formula; symmetry; case; theory; electron band mass [mₑ]
Ga6AlAs6Sb; Cm; -1.6% biaxial strain parallel to (001); PBEsol; 0.03
Mg4SnSiO8; F-43m; -; LDA; 0.33
indium aluminum phosphide In3AlP4; P-43m; +1.2% biaxial strain parallel to (001); PBE; 0.08
indium gallium aluminum phosphide InGaAlP3; P3m1; +1.2% shear, axes [1-100] and [0001]; PBE; 0.11
Al2B2N3As; Pmm2; -; rev-vdW-DF2; 0.33
Hf2ZrSnS8; P-42m; at 5 GPa; RPBE; 0.31
lanthanum scandium telluride LaScTe3; P3m1; at the lattice parameters of LaAlTe3; LDA; 2.42
MnO; R-3m; -0.5% biaxial strain in the (0001) plane; PBEsol; 0.32